First-principles data

Formula & Symmetry & System & Functional & Remark & Result & experiment \\
\hline
rhombohedral V$_2$O$_3$ & - & Ag-on-vanadium substitution ($\mathrm{Ag_{V}}$), 1 in every 16 substituted & r2SCAN+rVV10 & - & mean density of states in a window of roughly ±0.4 eV centred on E$_F$ 0.417 states/eV per atom; DOS spin polarization near E$_F$ 99.33 %; net spin magnetisation per cell 28 μ_B; highest spin moment of any atom 1.686 μ_B & - \\
TiPdAu$_2$ & Pmmn, #59 & - & WC & doubtful: it includes the strain energy of another functional's geometry & formation energy per atom -0.47 eV/atom & - \\
V$_2$TaNbO$_8$ & Cmm2, #35 & neutral Nb-on-vanadium antisite defect ($\mathrm{Nb_{V}}$) (site 2 of 2), supercell size: 24 atoms & DFT-HSE06 & - & net spin magnetisation per cell 8 μ_B; highest spin moment of any atom 2.371 μ_B & - \\
Ga$_6$AlAsSb$_6$ & R3m, #160 & neutral Sb-on-Ga antisite defect ($\mathrm{Sb_{Ga}}$) (site 2 of 6), pure-element reservoirs, 42-atom supercell & DFT-PBEsol & - & defect formation energy 1.82 eV & - \\
TaNb$_6$Pd & I4/mmm, #139 & - & optB88-vdW & - & mean density of states in a window of roughly ±0.4 eV centred on E$_F$ 0.943 states/eV per atom & - \\
CuGaGe & F-43m, #216 & Cd-on-Ga substitution ($\mathrm{Cd_{Ga}}$), 1 in every 8 substituted & DFT-r2SCAN & - & mean density of states in a window of roughly ±0.4 eV centred on E$_F$ 0.324 states/eV per atom & - \\
ZrGeO$_4$ & I4$_1$/amd, #141 & (110) facet, 4.7 Å thick & r2SCAN+rVV10 & - & CBM depth below vacuum 4.16 eV & - \\
δ-Pd$_2$Al$_3$ & - & Ge-on-Pd substitution ($\mathrm{Ge_{Pd}}$), doped with 3.57% germanium & rev-vdW-DF2 & - & mean density of states in a window of roughly ±0.4 eV centred on E$_F$ 0.221 states/eV per atom & - \\
Zr$_2$TaSe$_6$ & - & neutral Ta monovacancy ($\mathrm{V_{Ta}}$) in a sheet, pure-element reservoirs, 36-atom supercell & DFT-r2SCAN & - & defect formation energy 3.61 eV & - \\
Cd$_4$Hg$_2$S$_3$Te$_3$ & P1, #1 & neutral Te-on-Cd antisite defect ($\mathrm{Te_{Cd}}$) (site 2 of 4), supercell size: 24 atoms & TPSS & - & net spin magnetisation per cell 0.000 μ_B; highest spin moment of any atom 0.000 μ_B & - \\
LaRuSi$_2$ & P2$_1$/m, #11 & (010) facet, 6.1 Å thick & HISS+SOC & - & vacuum work function 3.79 eV & - \\
RuRh$_4$Al$_5$ & P4/mmm, #123 & Ag-on-Ru substitution ($\mathrm{Ag_{Ru}}$), 1 in every 4 substituted & DFT-PBEsol & - & mean density of states in a window of roughly ±0.4 eV centred on E$_F$ 0.265 states/eV per atom & - \\
CsHSe & - & (100) thin film, film thickness ~10 Å, plane indexed on the ordered lattice & DFT-r2SCAN & - & calculated E$_g$^dir 3.121 eV & - \\
LiGaMn2O6 & R3 & - & DFT-PBEsol & - & calculated maximum bandgap in the neighbourhood of the Fermi energy 0.897 eV; calculated HOMO-LUMO energy gap ΔE$_{HL}$ 0.897 eV & - \\
P$_2$Se & P2$_1$/m, #11 & Pb-on-P substitution ($\mathrm{Pb_{P}}$) (next to 3 P), 1 in every 16 substituted & SevenNet-0+D3(BJ) (machine-learned potential) & - & ΔE$_{sub}$ 0.12 eV & - \\
tetragonal scheelite BiVO4 & I41/a & Ru substituting for V, 1 in 4 & DFT-HSE06 & doubtful: the moment doesn't fit the electron count, so bands are partly filled on this k-mesh & calculated maximum bandgap in the neighbourhood of the Fermi energy 0.912 eV; calculated HOMO-LUMO energy gap ΔE$_{HL}$ 0.000 eV; net spin magnetisation per cell 2 μ_B; highest spin moment of any atom 1.405 μ_B & - \\
Ca2CdAsSb & Cmc21 & (100) surface, 6.6 Å film & HSEsol & - & calculated band gap 0.73 eV & - \\
rock-salt InAs & - & Nb-on-In substitution ($\mathrm{Nb_{In}}$), 1 in every 16 substituted & PET-OMAD-S (machine-learned potential) & - & ΔE$_{sub}$ -0.38 eV & - \\
Ge6S3SeTe2 & Pm & - & DFT-PBEsol & - & calculated maximum bandgap in the neighbourhood of the Fermi energy 0.470 eV; calculated HOMO-LUMO energy gap ΔE$_{HL}$ 0.470 eV & - \\
BaIr$_4$Si$_4$ & I4/m, #87 & Sb-on-Si substitution ($\mathrm{Sb_{Si}}$), 1 in every 12 substituted & HSE03 & - & mean density of states in a window of roughly ±0.4 eV centred on E$_F$ 0.251 states/eV per atom & - \\
RhNbSe$_2$Te$_2$ & Pm, #6 & Cl-on-Se substitution ($\mathrm{Cl_{Se}}$) (next to 2 Nb and 1 Rh), 1 in every 8 substituted & DFT (LDA) & - & mean density of states in a window of roughly ±0.4 eV centred on E$_F$ 0.343 states/eV per atom & - \\
Hf$_3$Rh$_3$Ni$_2$B & P-62m, #189 & neutral Ni-on-Hf antisite defect ($\mathrm{Ni_{Hf}}$), pure-element reservoirs, 27-atom supercell & r2SCAN+rVV10 & - & defect formation energy 2.43 eV & - \\
CoIn2 & I4/mcm & - & MACE-MPA-0 (machine-learned potential) & without LO-TO splitting & top zone-centre optical mode 194 cm-1 & - \\
Mg$_3$ZrPt$_2$ & Pmc2$_1$, #26 & neutral Mg-on-Pt antisite defect ($\mathrm{Mg_{Pt}}$) (next to 5 Mg and 4 Zr), supercell size: 24 atoms & DFT-r2SCAN & - & mean radial shift ⟨Δr⟩ of the defect's first neighbours (negative if inward) 0.143 angstrom; maximum atomic displacement in the host lattice 0.273 angstrom & - \\
YIrBi & P31m, #157 & Sc-on-Y substitution ($\mathrm{Sc_{Y}}$), 1 in every 9 substituted & DFT-PBEsol & - & ΔE$_{sub}$ 0.28 eV & - \\
stishovite (SiO$_2$) & - & Na-on-Si substitution ($\mathrm{Na_{Si}}$), doped with 12.5% sodium & LMBJ & - & net spin magnetisation per cell 3 μ_B; highest spin moment of any atom 0.483 μ_B & - \\
MoVS$_2$Se$_2$ & P-6m2, #187 & Bi-on-Mo substitution ($\mathrm{Bi_{Mo}}$), 1 in every 4 substituted & HSE06+D3(BJ) & - & net spin magnetisation per cell 8.329 μ_B; highest spin moment of any atom 1.428 μ_B & - \\
La2PdGe2 & C2/m & (010) surface, 6.6 Å film & DFT-r2SCAN & - & vacuum work function 3.29 eV & - \\
TaMo$_2$ & I4/mmm, #139 & Mn-on-Mo substitution ($\mathrm{Mn_{Mo}}$), 1 in every 18 substituted & DFT-HSE06 & doubtful & ΔE$_{sub}$ 2.21 eV & - \\
YAlO$_3$ & Pmc2$_1$, #26 & - & DFT-HSE06 & - & unit cell dimension a 3.452 angstrom; lattice parameter b 5.703 angstrom; c 5.543 angstrom; crystallographic density D$_x$ 4.987 g/cm³; ⟨d$_{NN}$⟩ 1.910 angstrom; closest atom–atom distance 1.785 angstrom & YAlO3 (orthorhombic perovskite, Pnma): density 5.35 g/cm³ \\
Mg$_2$SSe & I-42d, #122 & - & PBEsol+D3(BJ) & - & calculated E$_g$^dir 2.965 eV & - \\
Y$_3$Si & Pnma, #62 & neutral Y monovacancy ($\mathrm{V_{Y}}$) (14-fold site), 32-atom supercell, Y-rich conditions & DFT-HSE06 & doubtful: it includes the strain energy of another functional's geometry & defect formation energy 2.87 eV & - \\